First-principles data

Within HSE06@PBE, the ZnAs(001) surface in Pbca, No. 61 (3.8 Å thick) is found to have an EA of 3.47 eV. A 2D form of HfSSe was studied in r²SCAN (remark: doubtful), where its EA equals 4.92 eV.